GGA-PBEsol gives AuCd-type NbPt a formation energy of -0.7 eV per atom. r²SCAN+D4 predicts that AuGaS2 (I-42d) has a formation energy of -0.5 eV per atom. WC predicts that BaNiSnGe2 (I4mm) (remark: doubtful: it includes the strain energy of another functional's geometry) has a formation energy of -0.5 eV per atom. TM predicts that Hf3VP4 (P3m1) has a formation energy of -1.2 eV per atom. r²SCAN+D3(BJ) predicts that Pt2Pd2In (Immm) has a formation energy of -0.3 eV per atom. HSE predicts that V6RuMo (P4/mmm) (remark: doubtful: it includes the strain energy of another functional's geometry) has a formation energy of -0.2 eV per atom. LDA predicts that Te5Se3O18 (R3) (remark: doubtful: it includes the strain energy of another functional's geometry) has a formation energy of -1.2 eV per atom. PET-MAD-S 1.6 (machine-learned potential) predicts that BaLa3Al8 (P3m1) has a formation energy of -0.4 eV per atom. LDA predicts that CaYAgIn (F-43m) (remark: doubtful: it includes the strain energy of another functional's geometry) has a formation energy of -0.4 eV per atom. rev-vdW-DF2 predicts that BaPdAlSi2 (I4mm) has a formation energy of -0.5 eV per atom. optB88-vdW gives HfZrPtTe6 (Cm) (remark: doubtful: it includes the strain energy of another functional's geometry) a formation energy of -0.6 eV per atom. MACE-MPA-0 (machine-learned potential) gives Hf2CoZnGe2 (P3m1) a formation energy of -0.5 eV per atom. GGA-PBEsol gives CsKPdBr4 (I-4m2) a formation energy of -1.3 eV per atom. LDA predicts that Ba2CoGa (R3m) has a formation energy of -0.1 eV per atom. r²SCAN+D4 gives ordered In0.5Ga0.5At3 (C2) (remark: doubtful: it includes the strain energy of another functional's geometry) a formation energy of -0.6 eV per atom. GGA-PBEsol predicts that ScRhNiIn (F-43m) has a formation energy of -0.6 eV per atom.